Simulation summary

DFT-r2SCAN run on FrP2IO8 (C2/m) finished: conduction-band density-of-states effective mass = 4.5 m_e, N_c at room temperature = 2.4e+20 cm^-3, E_CB2 − E_CB1 = 0.39 eV, effective mass of holes = 2.6 m_e, density of states effective mass of holes = 4.4 m_e, valence band effective density of states N_v at room temperature = 2.3e+20 cm^-3
r²SCAN+U+rVV10 run on Cl6 Na1 W1 (No. 15) finished: conduction-band density-of-states effective mass = 3.0 m_e, N_c at room temperature = 1.3e+20 cm^-3, ΔE to next CB (same spin) = 0.14 eV, effective mass of holes = 6.9 m_e, density of states effective mass of holes = 5.9 m_e, valence band effective density of states N_v at room temperature = 3.6e+20 cm^-3
DFT-r2SCAN run on Cd2 O4 Ti1 (No. 227) finished: conduction-band density-of-states effective mass = 0.65 m_e, N_c at room temperature = 1.3e+19 cm^-3, E_CB2 − E_CB1 = 1.24 eV, effective mass of holes = 1.7 m_e, density of states effective mass of holes = 3.3 m_e, valence band effective density of states N_v at room temperature = 1.5e+20 cm^-3
DFT-r2SCAN run on Gd2 Ge1 O5 (No. 62) finished: conduction-band density-of-states effective mass = 0.42 m_e, N_c at room temperature = 6.9e+18 cm^-3, ΔE to next CB (same spin) = 0.46 eV, separation between E_c↑ and E_c↓ = 0.02 eV, effective mass of holes = 5.2 m_e, density of states effective mass of holes = 5.3 m_e
r²SCAN+rVV10 run on NH4SCN (No. 14) finished: conduction-band density-of-states effective mass = 2.0 m_e, N_c at room temperature = 7.2e+19 cm^-3, E_CB2 − E_CB1 = 0.00 eV, effective mass of holes = 3.7 m_e, density of states effective mass of holes = 5.1 m_e, valence band effective density of states N_v at room temperature = 2.9e+20 cm^-3
r²SCAN+rVV10 run on C9H27Ge4 (No. 148) finished: conduction-band density-of-states effective mass = 1.3 m_e, N_c at room temperature = 3.6e+19 cm^-3, E_CB2 − E_CB1 = 0.21 eV, effective mass of holes = 22 m_e, density of states effective mass of holes = 18 m_e, valence band effective density of states N_v at room temperature = 1.9e+21 cm^-3
r²SCAN+rVV10 run on Tl2DyBiS4 (P2/m) finished: conduction-band density-of-states effective mass = 0.30 m_e, N_c at room temperature = 4.2e+18 cm^-3, E_CB2 − E_CB1 = 0.41 eV, effective mass of holes = 0.46 m_e, density of states effective mass of holes = 0.47 m_e, valence band effective density of states N_v at room temperature = 8.1e+18 cm^-3
DFT-r2SCAN run on cubic perovskite RbCaF3 finished: conduction-band density-of-states effective mass = 0.51 m_e, N_c at room temperature = 9.2e+18 cm^-3, E_CB2 − E_CB1 = 2.18 eV, effective mass of holes = 5.2 m_e, density of states effective mass of holes = 17 m_e, valence band effective density of states N_v at room temperature = 1.8e+21 cm^-3
r²SCAN+rVV10 run on C14H15N3O3 (P-1) finished: conduction-band density-of-states effective mass = 3.3 m_e, N_c at room temperature = 1.5e+20 cm^-3, E_CB2 − E_CB1 = 0.06 eV, effective mass of holes = 3.3 m_e, density of states effective mass of holes = 5.7 m_e, valence band effective density of states N_v at room temperature = 3.4e+20 cm^-3
DFT-r2SCAN run on KTP-type RbTiO(PO4) finished: conduction-band density-of-states effective mass = 11 m_e, N_c at room temperature = 9.5e+20 cm^-3, E_CB2 − E_CB1 = 0.00 eV, effective mass of holes = 8.8 m_e, density of states effective mass of holes = 9.2 m_e, valence band effective density of states N_v at room temperature = 7e+20 cm^-3
r²SCAN+U run on Cu2 Mn1 O7 Sr2 Y1 (No. 46) finished: conduction-band density-of-states effective mass = 1.5 m_e, N_c at room temperature = 4.6e+19 cm^-3, ΔE to next CB (same spin) = 0.01 eV, separation between E_c↑ and E_c↓ = 0.02 eV, effective mass of holes = 0.65 m_e, density of states effective mass of holes = 3.0 m_e
DFT-r2SCAN run on TlNd(SeO4)2 (C2/m) finished: conduction-band density-of-states effective mass = 0.89 m_e, N_c at room temperature = 2.1e+19 cm^-3, E_CB2 − E_CB1 = 0.95 eV, effective mass of holes = 2.7 m_e, density of states effective mass of holes = 4.0 m_e, valence band effective density of states N_v at room temperature = 2e+20 cm^-3
r²SCAN+rVV10 run on Cd1 Cs2 K2 Sb2 (No. 166) finished: conduction-band density-of-states effective mass = 0.28 m_e, N_c at room temperature = 3.8e+18 cm^-3, E_CB2 − E_CB1 = 1.30 eV, effective mass of holes = 1.6 m_e, density of states effective mass of holes = 3.7 m_e, valence band effective density of states N_v at room temperature = 1.8e+20 cm^-3
DFT-r2SCAN run on BaTb2O4 (Pnma) finished: conduction-band density-of-states effective mass = 0.71 m_e, N_c at room temperature = 1.5e+19 cm^-3, E_CB2 − E_CB1 = 0.42 eV, effective mass of holes = 3.2 m_e, density of states effective mass of holes = 3.2 m_e, valence band effective density of states N_v at room temperature = 1.4e+20 cm^-3
r²SCAN+U run on Fe1 In1 O6 Te1 (No. 102) finished: conduction-band density-of-states effective mass = 1.0 m_e, N_c at room temperature = 2.5e+19 cm^-3, ΔE to next CB (same spin) = 0.04 eV, effective mass of holes = 2.0 m_e, density of states effective mass of holes = 1.9 m_e, valence band effective density of states N_v at room temperature = 6.4e+19 cm^-3
r²SCAN+rVV10 run on Sr3PbH2 (Cmcm) finished: conduction-band density-of-states effective mass = 0.32 m_e, N_c at room temperature = 4.6e+18 cm^-3, E_CB2 − E_CB1 = 0.62 eV, effective mass of holes = 0.67 m_e, density of states effective mass of holes = 1.2 m_e, valence band effective density of states N_v at room temperature = 3.2e+19 cm^-3
DFT-r2SCAN run on Cr12 Ga2 Mg3 Se24 (No. 119) finished: conduction-band density-of-states effective mass = 0.21 m_e, N_c at room temperature = 2.5e+18 cm^-3, ΔE to next CB (same spin) = 0.65 eV, separation between E_c↑ and E_c↓ = 0.13 eV, effective mass of holes = 4.7 m_e, density of states effective mass of holes = 4.2 m_e
r²SCAN+rVV10 run on Cl7 Cs2 In1 Mg2 (No. 139) finished: conduction-band density-of-states effective mass = 0.88 m_e, N_c at room temperature = 2.1e+19 cm^-3, E_CB2 − E_CB1 = 0.23 eV, effective mass of holes = 1.9 m_e, density of states effective mass of holes = 4.0 m_e, valence band effective density of states N_v at room temperature = 2e+20 cm^-3
r²SCAN+rVV10 run on C7H6N4S (No. 2) finished: conduction-band density-of-states effective mass = 9.1 m_e, N_c at room temperature = 6.8e+20 cm^-3, E_CB2 − E_CB1 = 0.03 eV, effective mass of holes = 5.4 m_e, density of states effective mass of holes = 7.7 m_e, valence band effective density of states N_v at room temperature = 5.4e+20 cm^-3
r²SCAN+U run on Fe5 O15 Sr6 (No. 1) finished: conduction-band density-of-states effective mass = 5.3 m_e, N_c at room temperature = 3.1e+20 cm^-3, ΔE to next CB (same spin) = 0.48 eV, separation between E_c↑ and E_c↓ = 0.12 eV, effective mass of holes = 9.1 m_e, density of states effective mass of holes = 6.5 m_e
r²SCAN+rVV10 run on K3 La1 Pu2 Se6 (No. 12) finished: conduction-band density-of-states effective mass = 18 m_e, N_c at room temperature = 1.9e+21 cm^-3, ΔE to next CB (same spin) = 0.00 eV, density of states effective mass of holes = 18 m_e, valence band effective density of states N_v at room temperature = 2e+21 cm^-3, energy offset ΔE to the next same-spin valence band = 0.00 eV
r²SCAN+U run on FeAuF6 (R-3) finished: conduction-band density-of-states effective mass = 7.1 m_e, N_c at room temperature = 4.7e+20 cm^-3, ΔE to next CB (same spin) = 0.19 eV, separation between E_c↑ and E_c↓ = 1.41 eV, effective mass of holes = 2.2 m_e, density of states effective mass of holes = 3.8 m_e
DFT-r2SCAN run on Cs2 I6 O18 Pt1 (No. 148) finished: conduction-band density-of-states effective mass = 18 m_e, N_c at room temperature = 1.9e+21 cm^-3, E_CB2 − E_CB1 = 0.00 eV, effective mass of holes = 7.8 m_e, density of states effective mass of holes = 13 m_e, valence band effective density of states N_v at room temperature = 1.1e+21 cm^-3
r²SCAN+U run on Ba3 O9 Sn2 V1 (No. 12) finished: conduction-band density-of-states effective mass = 8.4 m_e, N_c at room temperature = 6.1e+20 cm^-3, ΔE to next CB (same spin) = 0.00 eV, effective mass of holes = 8.7 m_e, density of states effective mass of holes = 6.3 m_e, valence band effective density of states N_v at room temperature = 4e+20 cm^-3
DFT-r2SCAN run on As6 Ba1 Be8 (No. 148) finished: conduction-band density-of-states effective mass = 1.5 m_e, N_c at room temperature = 4.7e+19 cm^-3, E_CB2 − E_CB1 = 1.10 eV, effective mass of holes = 0.41 m_e, density of states effective mass of holes = 1.2 m_e, valence band effective density of states N_v at room temperature = 3.4e+19 cm^-3
DFT-r2SCAN run on Al1 B5 Li2 O10 (No. 14) finished: conduction-band density-of-states effective mass = 0.62 m_e, N_c at room temperature = 1.2e+19 cm^-3, E_CB2 − E_CB1 = 0.30 eV, effective mass of holes = 9.2 m_e, density of states effective mass of holes = 8.2 m_e, valence band effective density of states N_v at room temperature = 5.9e+20 cm^-3
r²SCAN+rVV10 run on Cs3BaMg2Br9 (P-3m1) finished: conduction-band density-of-states effective mass = 0.35 m_e, N_c at room temperature = 5.2e+18 cm^-3, E_CB2 − E_CB1 = 0.86 eV, effective mass of holes = 2.2 m_e, density of states effective mass of holes = 7.5 m_e, valence band effective density of states N_v at room temperature = 5.2e+20 cm^-3
r²SCAN+rVV10 run on Se5 Y2 Zr1 (No. 63) finished: conduction-band density-of-states effective mass = 1.6 m_e, N_c at room temperature = 5.3e+19 cm^-3, E_CB2 − E_CB1 = 0.00 eV, effective mass of holes = 0.54 m_e, density of states effective mass of holes = 0.96 m_e, valence band effective density of states N_v at room temperature = 2.3e+19 cm^-3
r²SCAN+rVV10 run on C16H10HgN4O2 (No. 2) finished: conduction-band density-of-states effective mass = 1.1 m_e, N_c at room temperature = 2.9e+19 cm^-3, E_CB2 − E_CB1 = 0.33 eV, effective mass of holes = 1.8 m_e, density of states effective mass of holes = 3.3 m_e, valence band effective density of states N_v at room temperature = 1.5e+20 cm^-3
r²SCAN+U+rVV10 run on Br8 Co2 Rb1 Sr1 (No. 2) finished: conduction-band density-of-states effective mass = 8.3 m_e, N_c at room temperature = 6e+20 cm^-3, ΔE to next CB (same spin) = 2.49 eV, effective mass of holes = 4.1 m_e, density of states effective mass of holes = 5.4 m_e, valence band effective density of states N_v at room temperature = 3.1e+20 cm^-3
DFT-r2SCAN run on As2 Ba1 O8 Si1 (No. 12) finished: conduction-band density-of-states effective mass = 0.49 m_e, N_c at room temperature = 8.5e+18 cm^-3, E_CB2 − E_CB1 = 1.50 eV, effective mass of holes = 2.4 m_e, density of states effective mass of holes = 6.1 m_e, valence band effective density of states N_v at room temperature = 3.8e+20 cm^-3
DFT-r2SCAN run on CaHAsO4 (P2/c) finished: conduction-band density-of-states effective mass = 0.48 m_e, N_c at room temperature = 8.4e+18 cm^-3, E_CB2 − E_CB1 = 2.39 eV, effective mass of holes = 3.1 m_e, density of states effective mass of holes = 6.9 m_e, valence band effective density of states N_v at room temperature = 4.5e+20 cm^-3